First-principles data

CCSD(T)//ωB97X-D3(BJ) gives gaseous InCl(OtBu) (name: (tert-butoxo)chloroindium) (remark: not checked against measurements; the ion is at best metastable) an IE_ad of 7.41 eV.

CCSD(T)//ωB97X-D3(BJ) predicts that gaseous Mn(CO)4 (name: tetracarbonylmanganese) (remark: a large triples correction; a ground state's spin is unsure) has an IE_ad of 7.12 eV.